DFT results

## Hf(CN$_{2}$)$_{2}$ (C2/c, #15)
DFT (r2SCAN) results
net magnetization: 0.00 Bohr magnetons per atom